DFT results

| Formula | Case | Theory | Core-level Mo 3d5/2 binding energy (from the Fermi level, calibrated to one measured line) [eV] | Core-level Mo 3d5/2 binding-energy shift (relative to the substrate's own line) [eV] |
|---|---|---|---|---|
| Mo(110), with half a layer of O in threefold hollows (2×1) | surface Mo atom (bonded to 2 O and 10 Mo, and to O of the adsorbate; 1.1 Å below the adsorbate-free surface's top heavy atom) beside intact adsorbed MeCHO, coverage 0.89 per nm² | RPBE ΔSCF on r2SCAN+rVV10 geometries | 228.36 | 0.46 |